First-principles data

| Compound | Space group | Functional | Remark | Result | lab value |
|---|---|---|---|---|---|
| PbS (110) on ZnSnAs2 (110), coincidence cell 2 | - | r2SCAN+rVV10 with HSE06 band edges | - | hole barrier from PbS into ZnSnAs2 -0.172 eV; electron barrier from ZnSnAs2 into PbS -0.372 eV | - |
| CaS (100) with a Re (10-10) overlayer | - | r2SCAN+rVV10 with HSE06 band edges | this method failed a lab check: a barrier's change between two metals on one substrate | electron Schottky barrier 0.983 eV; hole Schottky barrier 2.41 eV | - |
| In0.625Ga0.375As0.1875P0.8125/GaAs interface, strained to GaAs (001) | - | HSE06 + SOC | - | electron barrier from In0.625Ga0.375As0.1875P0.8125 into GaAs 0.0538 eV; hole barrier from In0.625Ga0.375As0.1875P0.8125 into GaAs -0.255 eV; calculated band gap of In0.625Ga0.375As0.1875P0.8125 1.51 eV; calculated band gap of GaAs 1.30 eV | - |
| PdGa (100)/TbZn (100) stack, coincidence cell 2 | - | r2SCAN+rVV10 | - | ideal work of separation (W_sep) 3.06 J/m²; shortest interatomic distance across the interface 2.74 Å; contact potential difference 1.51 eV | - |
| SnS2 (0001) on MoSe2 (0001) | - | r2SCAN+rVV10 with HSE06 band edges | - | hole barrier from SnS2 into MoSe2 -1.74 eV; electron barrier from MoSe2 into SnS2 -0.855 eV | - |
| Mo (100)/LiH (100) stack | - | r2SCAN+rVV10 | - | shortest interatomic distance across the interface 1.94 Å; interface dipole (ID) 2.36 eV | - |
| Y3Ge5 (011)/GaAs (100) stack | - | r2SCAN+rVV10 | - | shortest interatomic distance across the interface 2.63 Å; interface dipole (ID) -1.66 eV | - |
| Ba3In2O6 (001)/BaSe (100) stack | - | r2SCAN+rVV10 | - | ideal work of separation (W_sep) 0.583 J/m²; shortest interatomic distance across the interface 2.79 Å; interface dipole (ID) -0.633 eV | - |
| Pd2Si (10-10)/BeSe (110) stack | - | r2SCAN+rVV10 | - | shortest interatomic distance across the interface 2.36 Å; interface dipole (ID) -0.000965 eV | - |
| InSe/MoO3 van der Waals heterostructure | - | HSE06 with r2SCAN's spin-orbit shift | unreliable, as it has next to no gap | calculated band gap of MoO3 3.04 eV; calculated band gap of InSe 2.39 eV | - |
| Fe2B (101)/hexagonal Co (10-10) stack | - | r2SCAN+rVV10 | - | ideal work of separation (W_sep) 4.81 J/m²; shortest interatomic distance across the interface 2.02 Å; contact potential difference -0.598 eV | - |
| Ba3MgNb2O9 (0001) on Cu2O (111) | - | r2SCAN+rVV10 with HSE06 band edges | - | hole barrier from Ba3MgNb2O9 into Cu2O -1.82 eV; electron barrier from Cu2O into Ba3MgNb2O9 0.484 eV | - |
| Zr on InAlAs2(110) | - | DFT-r2SCAN | - | interface energy -1.25 J/m² | - |
| cubic ZnS (110)/RuS2 (100) stack | - | r2SCAN+rVV10 | - | ideal work of separation (W_sep) 0.776 J/m²; shortest interatomic distance across the interface 2.34 Å; interface dipole (ID) 0.269 eV | - |
| BaS (100)/BaNiF6 (10-10) stack | - | r2SCAN+rVV10 | - | ideal work of separation (W_sep) 1.43 J/m²; shortest interatomic distance across the interface 2.48 Å; interface dipole (ID) -3.13 eV | - |
| YSF (0001)/In2Se3 (10-10) stack | - | r2SCAN+rVV10 | - | ideal work of separation (W_sep) 0.719 J/m²; shortest interatomic distance across the interface 2.12 Å; interface dipole (ID) 0.240 eV | - |
| Y2BiO2 (103)/PtIn2 (111) stack | - | r2SCAN+rVV10 | - | ideal work of separation (W_sep) 1.05 J/m²; shortest interatomic distance across the interface 2.22 Å; contact potential difference -0.641 eV | - |
| Sc2Se3 (001)/Si (111) stack, coincidence cell 3 | - | r2SCAN+rVV10 | - | shortest interatomic distance across the interface 2.40 Å | - |
| Y4HfN5 | C2/m | DFT-r2SCAN | - | energy released on reaction with solid Cu 0.00 eV per Cu atom; first-stage gravimetric Cu uptake capacity 0.0 % | - |
| PdCoO2 (01-12)/c-BN (110) stack | - | r2SCAN+rVV10 | - | shortest interatomic distance across the interface 1.48 Å; interface dipole (ID) -0.649 eV | - |
| Nb3Sn (100)/Bi2TeO6 (010) stack | - | r2SCAN+rVV10 | - | shortest interatomic distance across the interface 1.93 Å; interface dipole (ID) -1.72 eV | - |
| TiSi2 (010) [Cmcm]/Mo3Ge (100) stack | - | r2SCAN+rVV10 | - | ideal work of separation (W_sep) 4.31 J/m²; shortest interatomic distance across the interface 2.46 Å; contact potential difference 0.133 eV | - |
| SrTi0.75Sn0.25O3/LaGaO3 interface, strained to SrTiO3 (001) | - | a dielectric-dependent hybrid + SOC | - | hole barrier from SrTi0.75Sn0.25O3 into LaGaO3 0.0226 eV; calculated band gap of SrTi0.75Sn0.25O3 3.81 eV; calculated band gap of LaGaO3 5.78 eV | - |
| WSi2N4/HfSe3 van der Waals heterostructure | - | r2SCAN+rVV10 with HSE06 band edges | this method failed a lab check: barrier for holes | hole barrier from HfSe3 into WSi2N4 0.0171 eV | - |
| ZnAlSbTe | R3m | DFT-r2SCAN | - | volume 29.1 Å3/atom | - |
| rock-salt HfN | - | DFT-r2SCAN | - | ρ_calc 13.80 g/cm3; energy relative to competing phases 39 meV/atom; cohesive energy 7.45 eV/atom; DOS(EF) 0.30 per eV per atom | density = 13.7 g/cm³, cohesive energy = 8.03 eV per atom (NaCl type) |
| CuAl2 (211)/CoSi (110) stack | - | r2SCAN+rVV10 | - | ideal work of separation (W_sep) 2.63 J/m²; shortest interatomic distance across the interface 2.33 Å; contact potential difference -0.862 eV | - |
| InP (110) on SrF2 (110), coincidence cell 4 | - | r2SCAN+rVV10 with HSE06 band edges | - | hole barrier from InP into SrF2 5.25 eV; electron barrier from SrF2 into InP -2.43 eV | the interface of SrF2 with InP: valence band offset = 6.4 eV (in size, (001) face, photoemission), conduction band offset = 3.46 eV (in size, (001) face, photoemission) |
| GeS (100) on SiSe2 (100) | - | r2SCAN+rVV10 with HSE06 band edges | - | hole barrier from GeS into SiSe2 1.14 eV; electron barrier from SiSe2 into GeS 0.172 eV | - |
| F-43m TbNiSb(110) on P42/mnm SnO2(110) | - | r2SCAN+rVV10 with HSE06 band edges | 4f levels left out | hole barrier from TbNiSb into SnO2 3.26 eV; electron barrier from SnO2 into TbNiSb 0.852 eV | - |
| Pb2Y2O7 | Fd-3m | DFT-r2SCAN | - | total magnetic moment per atom 0.00 Bohr magnetons per atom | - |
| Cu2ZnSnSe4 (001) on tetragonal PbTiO3 (100), coincidence cell 2 | - | r2SCAN+rVV10 with HSE06 band edges | - | hole barrier from Cu2ZnSnSe4 into PbTiO3 1.59 eV; electron barrier from PbTiO3 into Cu2ZnSnSe4 -0.509 eV | - |